Calculated properties

Q: What does PBEsol give for trigonal Nb₂Ta₂Sr₃Ba₂O₁₅ in P3m1, No. 156 (remark: doubtful: the cell and its end members may not have kept one structure)?
A: The excess enthalpy over a mechanical mixture of P-3m1 Ba₅Ta₂Nb₂O₁₅ and P-3m1 Sr₅Ta₂Nb₂O₁₅ is 3.176 meV/atom.